{"compound": "NaMoF₄", "space_group": "No. 15", "method": "Slack's formula on r2SCAN's elastic constants", "κL (Slack, 300 K) [W m⁻¹ K⁻¹]": 2.3}
{"compound": "Li4CrN3", "space_group": "C2/m", "method": "Slack's formula on r2SCAN's elastic constants", "κL (Slack, 300 K) [W m⁻¹ K⁻¹]": 5.6}
{"compound": "NaHSe", "space_group": "No. 9", "method": "Slack's formula on r2SCAN's elastic constants", "κL (Slack, 300 K) [W m⁻¹ K⁻¹]": 0.0}
{"compound": "NaEuCu₂F₈", "space_group": "No. 97", "method": "Slack's formula on r2SCAN's elastic constants", "κL (Slack, 300 K) [W m⁻¹ K⁻¹]": 2.5}
{"compound": "wurtzite-derived BeCN₂", "method": "Slack's formula on r2SCAN's elastic constants", "κL (Slack, 300 K) [W m⁻¹ K⁻¹]": 172.7}